## Pt5InSi (P4/mmm), neutral Pt vacancy
r2SCAN with the RPA's correction results
RPA-corrected platinum vacancy formation energy: 0.94 eV

## TbMnSi (P4/nmm), (001) surface
r2SCAN meta-GGA results
specific surface energy: 1.03 J/m²

## ordered Cd$_{0.8}$Zn$_{0.2}$S (R3m, #160)
r2SCAN+rVV10 results
heat of formation: -0.80 eV atom⁻¹

## 8H-silicon carbide
r2SCAN meta-GGA results
rigidity modulus: 202 GPa
elastic modulus: 467 GPa
experimental value: SiC (phase not stated): shear modulus 170 GPa (ceramic, sintered plate, average of nine points, ultrasonic pulse-echo), Young's modulus 480 GPa (fibre)

## Mo3N4 (P63mc)
r2SCAN meta-GGA results
average volume per atom: 10.9 Å^3/atom

## CdZnIn4Se4S4 (P-4), (110) surface
r2SCAN+rVV10 results
specific surface energy: 0.71 J/m²

## Sr$_2$Li$_3$SbO$_6$ (Fddd, #70)
r2SCAN meta-GGA results
density: 4.59 g/cm³
E$_{hull}$ (compound itself excluded from the hull): 106 meV/atom
cohesive energy E$_c$: 4.61 eV atom⁻¹

## Ni$_2$Cu$_{12}$Li$_2$Te$_{15}$ (Pm, #6)
DFT (PBEsol) results
heat of formation: -0.07 eV atom⁻¹